Simulation summary

When MoReS2Se2 (space group Cm) is calculated with PBE+D3(BJ), the average DOS within approximately ±0.2 eV of the Fermi level is 0.430 states/eV per atom.
When a (111) slab of Al-Ti compound Al2Ti (space group Fm-3m) (7.1 Å thick film) is calculated with PBEsol (remark: doubtful: the cells may differ in a second way, such as a distortion that only some of them made, so their differences needn't come from the stated change), the average DOS within approximately ±0.2 eV of the Fermi level is 0.995 states/eV per atom.
We ran revPBE on a (110) slab of B2 AlCo (space group Pm-3m) (8.0 Å thick film) and found that its average DOS within approximately ±0.2 eV of the Fermi level is 0.698 states/eV per atom.
When a slab cut parallel to the (001) plane of Fe (approximately 14 Å thick) is calculated with PBE (remark: doubtful), the average DOS within approximately ±0.2 eV of the Fermi level is 1.123 states/eV per atom, the spin polarisation in the vicinity of the Fermi level is -13.37 % and the maximum local spin moment is 2.547 μ_B.
When a (110) slab of iron silicide Fe3Si (space group Fm-3m) (7.8 Å thick film) is calculated with LDA, the average DOS within approximately ±0.2 eV of the Fermi level is 0.991 states/eV per atom, the spin polarisation in the vicinity of the Fermi level is -16.57 % and the maximum local spin moment is 2.483 μ_B.
When a slab cut parallel to the (001) plane of protactinium carbide PaC2 (~9 Å thick, outermost C replaced by Si) is calculated with PBEsol (remark: doubtful), the average DOS within approximately ±0.2 eV of the Fermi level is 0.492 states/eV per atom.
We ran PBE on a (010) slab of titanium chromium oxide TiCrO4 (space group Cmmm) (6.5 Å thick film) and found that its average DOS within approximately ±0.2 eV of the Fermi level is 0.331 states/eV per atom, its spin polarisation in the vicinity of the Fermi level is 100 % and its maximum local spin moment is 1.978 μ_B.
We ran r2SCAN on As3BiNi4 (space group Imm2) and found that its average DOS within approximately ±0.2 eV of the Fermi level is 0.402 states/eV per atom.
We ran PBE on Ga2CO (space group P3m1) and found that its average DOS within approximately ±0.2 eV of the Fermi level is 0.131 states/eV per atom, its Hill-averaged shear modulus G_H is 57.89 GPa, its modulus of elasticity (Hill average) is 150.9 GPa, its elastic constant C11 is 221.4 GPa, its elastic constant C12 is 126.1 GPa and its elastic constant C13 is 67.33 GPa.
When the (100) surface of TiIrO4 (space group I-4m2) (5.8 Å film) is calculated with PBE, the average DOS within approximately ±0.2 eV of the Fermi level is 0.501 states/eV per atom.
When a 2D form of tantalum tin selenide TaSnSe4 (space group P2/m) (2 ML) is calculated with rev-vdW-DF2, the average DOS within approximately ±0.2 eV of the Fermi level is 0.406 states/eV per atom.
When a slab cut parallel to the (0001) plane of La (~9 Å thick, outermost La replaced by Ca) is calculated with rSCAN (remark: doubtful: the average over energy may be far from the value at the Fermi level itself, and can even change the other way), the average DOS within approximately ±0.2 eV of the Fermi level is 2.260 states/eV per atom.